[a mean-field microkinetic model on optB88-vdW//rev-vdW-DF2 (worse than guessing on published processes)] thermal ALD of Rh on Rh(111) from RhH(PF3)4, then O3, then H2, doses: 10 Pa for 2 s then 100 Pa for 10 s then 100 Pa for 10 s, with 5 s purges (remark: this model missed its lab check): ALD window start temperature (temperature scan 50 to 400 °C) = 50 °C, ALD window upper limit (scan range 50–400 °C) = 50 °C